aqueous [Y(SO4)(OH)(H2O)6], dodecahedral, singlet, ligand bound by 1 sulfuryl O; ligand, in any protonation state: sulfate
functional: B3LYP-D4/C-PCM with 12 explicit outer waters
⟨d(Y–O_sulfuryl)⟩: 2.296 angstrom
Y–O(H) bond length (avg.): 2.245 angstrom
mean Y–O(H2O) bond length: 2.458 angstrom
number of H-bonds donated to outer-shell waters: 7
number of solute–outer water hydrogen bonds with the solute as acceptor: 7